At the LAK on r2SCAN geometries level, a Ga atom (bonded to 4 O; 2.88 Å from the defect) at an O vacancy holding one H (charge +1; as H on metal; the missing O was bonded to 2 Ga and 1 Zn; nearest metals Ga at 1.8 Å, Ga at 2.2 Å, Zn at 2.4 Å, Ga at 2.9 Å and Ga at 3.1 Å) in amorphous Ga-Zn oxide (Ga:Zn = 5:1) (remark: such values missed their lab check; a learned potential made the glass) shows a NQCC C_Q for Ga-71 of 17.2 MHz.
At the PBEsol ΔSCF on r2SCAN geometries level, vanadium at the Ti position in rutile (titanium dioxide) (charge +1, atom: Ti with 6 O at 1.88 to 2.13 Å, 3.5 Å from the defect) (remark: such values missed their lab check, which had only other elements) shows a Ti 2p core-level binding energy shift from the defect-free crystal of -0.07 eV.
At the r2SCAN level, the 10 O atoms (those within 4 Å of the defect) at interstitial H (charge -1; as H on metal; nearest metals In at 2.0 Å, In at 2.0 Å, Zn at 2.6 Å, Zn at 3.0 Å and Ga at 3.2 Å) in amorphous In-Ga-Zn-O (In:Ga:Zn = 5:1:3) (remark: not checked against measurements; a learned potential made the glass; usually not the lowest form at this charge; without the cell's charged background, about 0.2 eV higher per unit of positive charge) shows a mean O 1s binding energy shift in the initial-state approximation, relative to the same atoms without the defect of -0.09 eV.
According to PBEsol, a supported cluster of 3 rhenium atoms on bare β-Mo2N(001) (most favorable stacked or standing-up configuration) (remark: the heaped form may be barely stable, or a saddle) has a minimum Re-Re interatomic distance in the cluster of 2.31 Å, a shortest distance to a surface Mo atom of 2.40 Å, a total Bader charge of the cluster of -0.51 e, a net Hirshfeld spin moment of the cluster of 0.8 Bohr magnetons and a metal–support adhesion energy of the whole cluster, with the free cluster held in its adsorbed shape (positive if bound) of 10.04 eV.
At the r2SCAN on r2SCAN+rVV10 geometries level, a surface O atom (bonded to Zn, and to C of the adsorbate; accepting an H bond from O; 0.6 Å above the adsorbate-free surface's top heavy atom) beside intact adsorbed hexafluoroacetylacetone (enol) on hydroxyl-terminated wurtzite ZnO(0001) with bridging OH at a surface density of 5.6 nm⁻² (at a coverage of 0.92/nm²) (remark: the slab has an unscreened polarization field; a bond of the surface opens) shows a Bader effective charge of oxygen in the ground state of -1.25 e and a QTAIM charge of O in the presence of the core hole, including the hole's charge of -0.73 e.
At the LAK with a full core hole on r2SCAN geometries level, an O atom (neighbours Zn at 1.91 Å (which has 5 O), Zn at 1.92 Å (4 O), In at 2.24 Å (4 O); 3.1 Å from the defect) at an O vacancy (charge 0; the missing O was bonded to 3 In; nearest metals In at 1.3 Å, In at 1.7 Å, In at 3.4 Å, Zn at 3.5 Å and In at 3.5 Å) in amorphous InZnO_x (In/Zn = 2/1) (1 eV broadening, energies calibrated against the measured ZnO peak) (remark: such values missed their lab check; a learned potential made the glass; the structure isn't a minimum in HSE06; it may ionize in a larger cell; includes a lasting rearrangement of the glass) shows an oxygen K-edge XAS onset (0.25 Mb cross-section threshold) of 530.98 eV, an E_centroid (O K-edge XAS, 528–548 eV) of 538.26 eV, a 1st peak energy in O K-XANES (of 3 peaks) of 532.6 eV, a photon energy of O K-edge absorption peak 2 of 3 of 534.2 eV and an energy of the 3rd of 3 peaks in the O K-edge XAS spectrum of 539.6 eV.
At the rev-vdW-DF2 level, the band of the wag of CH2 bonded to two C (one mode per cell) at the reacting site after the step N-H* + Si(nPr)(OMe)3 → N-Si(nPr)(OMe)2* + MeOH on β-Si3N4(0001) with 6.0 NH2 and 6.0 NH per nm² (1.5 nm² cell) (remark: such values missed their lab check in r2SCAN+rVV10; the product may have lower forms) shows a harmonic frequency of 1318 1/cm.
According to harmonic transition-state theory on RPBE//rev-vdW-DF2, the reaction Ti(N(CH3)2)2Cl2* → Ti(N(CH3)2)2Cl* + Cl* on Si-terminated C54-TiSi2(111) precovered with 5.1 I per nm² (1.36 nm² cell) (remark: the barrier may be too high, as the path starts above the reactants' lowest state; the layer rearranges into a higher form than its reference, and a lower one may exist; any barrier to entering the layer is left out; may be too fast, as any rise to the separated fragments isn't counted) has a log₁₀ of the reaction probability per gas-surface collision at 300 °C, without blocking by the layer of -19.7.
At the rev-vdW-DF2 level, a bilayer of MoSiGeN4 (N-Si-N-Mo-N-Ge-N from the bottom) in AbBcBbA AbBcBbA stacking (stacking listed bottom to top, anions in uppercase) (remark: not checked against measurements) shows a ΔE relative to AbBcBbA BcCaCcB stacking of 57.32 meV per unit cell, an interlayer spacing d (between the facing atomic planes) of 3.459 Å and a change in electrostatic potential from the bottom vacuum to the top vacuum of -1043.9 mV.
At the BEEF-vdW on rescaled rev-vdW-DF2 geometries level, a single Pd-for-Si substitution 3.5 Å beneath the terminating Ni layer of δ-Ni2Si(100) (lattice parameters b < a < c) (remark: the same calculation in rev-vdW-DF2 missed its lab check on pure metals; the clean slab may be magnetic) shows a formation energy of substitutional Pd on the Si site (referenced to the elemental solids) of 2.17 eV.
According to r2SCAN, an In atom (bonded to 6 O at 2.09 to 2.45 Å) in amorphous In-Ga-Zn-O (In:Ga:Zn = 4:1:1) (pristine, quenched model 5) (remark: such values missed their lab check, which had only other elements; a learned potential made the glass) has a quadrupole coupling constant C_Q of ¹¹⁵In of -209 MHz and an EFG asymmetry parameter η of 0.43.
According to DD-RSH-CAM, interstitial Ru in Mg3CdTe4 [P-43m] (an ordered alloy) (remark: a lower state may be missing; a charge may not be stable; a further charge may be stable; this method missed its lab check) has a most positive thermodynamically stable charge state of 3 e and a minimum stable charge state of -1 e.
At the PBEsol level, non-polar orthorhombic (Pbcn) HfO2 with Sc on 6.25% of the cation sites and compensating vacancies on 1.56% of the O sites (clamped to the polar phase's (001) plane at 0% biaxial strain, in its own lowest orientation, one quasi-random Hf30Sc2O63 cell) (remark: not checked against measurements) shows a smallest of the three pseudocubic lattice parameters of 5.017 Å, an intermediate pseudocubic lattice parameter of 5.221 Å and a largest pseudocubic lattice parameter of 5.584 Å.
According to LDA on r2SCAN+rVV10 geometries, a (001)-oriented ferroelectric PbZr0.5Ti0.5O3 film (P4mm) sandwiched between short-circuited iridium-terminated IrAl(001) electrodes (17 cation planes thick, ending in (Zr,Ti)O2, ordered alloy, CsCl-type IrAl strained to fit the film, abrupt single-domain model) (remark: the same calculation in HSE06 missed its lab check; the electrode is strained by up to 5.7%; sensitive to the k-mesh; carriers spilled into the film in r2SCAN+rVV10, so barriers and fields reflect a pinned band edge, not the interface) has an electron Schottky barrier height with polarization pointing away from the interface of 0.88 eV, an electron Schottky barrier height with polarization pointing toward the interface of -0.26 eV, a hole barrier height for polarization directed away from the interface of 1.48 eV and an EF − EV at the interface that the polarisation points towards of 2.62 eV.
At the ωB97X-D3(BJ) level, the gas-phase oxidative addition Rh(Me-amd)(CO)2 + Cl2 → Rh(Me-amd)Cl2(CO)2 (Me-amd: N,N'-dimethylacetamidinate) shows a q_Hirshfeld(Rh) in the first reactant of 0.22 e, a length of the reacting Cl–Cl bond in the second reactant of 1.98 Å, a MBO of the reacting Cl–Cl bond in reactant 2 of 1.10 and a q(Cl) (Hirshfeld, reacting atom of reactant 2) of 0 e.
According to harmonic transition-state theory on rev-vdW-DF2, SiH3N(CH3)2* dissociation to SiH2N(CH3)2* and H* on the Ni/Si-terminated NiSi(111) surface at a preadsorbed Ni coverage of 7.8 nm⁻² (lateral cell area: 1.16 nm²) (remark: this method missed its lab check on clean surfaces' barriers; may be too fast, as any rise to the separated fragments isn't counted) has a common logarithm of the reaction probability per molecule striking the surface from the gas at 300 °C of 0.0.